{"formula": "Ga-site vacancy with 3 H atoms added, near the interface of Al2SiO5 on (0001) GaN", "case": "3.5 Å into the GaN from its (0001) gallium-face interface with Al2SiO5 (interface 1)", "xc": "HISS", "remark": "one site in one model; the defect moves or rebonds away from this site; includes a wider rearrangement of the stack; not checked against measurements", "binding energy w.r.t. 3 gas-phase H atoms (positive when bound), mid-gap Fermi level of GaN [eV]": 13.54}